First-principles data

Q: What does r²SCAN give for the (210) luzonite-type Ga₃InP₄ surface [P-43m] (remark: may be polar)?
A: The surface energy γ is 1.1 J m-2.

Task: estimate the a learned potential, on slabs that it relaxed and DFT didn't result for LaCu5Si3 [Pnma].
Answer: weighted surface energy ⟨γ⟩ from the Wulff construction (slabs optimised with an ML potential, not with DFT) 1.544 J m-2, fractional contribution of the dominant facet family to the Wulff surface area, using MLFF-relaxed rather than DFT-relaxed slabs 33 %, flatness of the Wulff construction from slabs optimized with a machine-learned interatomic potential and not with DFT 1.03, equilibrium morphology elongation (slabs optimised with an ML potential, not with DFT) 1.04 and Wulff particle sphericity Ψ (surface slabs relaxed by a machine-learning force field, not DFT) 0.97

Task: estimate the the study of doping limits (r²SCAN, against HSE06's band edges) result for ZnAg₄Si₂S₇ [Cc].
Answer: n-type doping limit below the CBM 1.623 eV and lowest Fermi level attainable by p-type doping, referenced to the VBM 0.21 eV

Task: estimate the r²SCAN result for Mg₂₃Sr₆ [Fm-3m].
Answer: shear modulus G 18 GPa and elastic modulus (E) 46 GPa

Task: estimate the r²SCAN result for Zr₈O₃N₂ [R-3m].
Answer: magnetic moment 0.0 Bohr magnetons per atom

Q: What does r²SCAN+rVV10 give for the (001) surface of Pr2ZnBi4 [P-4m2]?
A: The surface energy γ is 0.9 J m-2.

Q: What does r²SCAN give for Sc4V23NiGe24 [C2]?
A: The E_form is -0.5 eV/atom.

Q: What does HSE give for Zn₃SeS₂ [Cmc2₁]?
A: The computed minimum direct band gap is 3.15 eV and the computed E_g^SOC is 3.08 eV.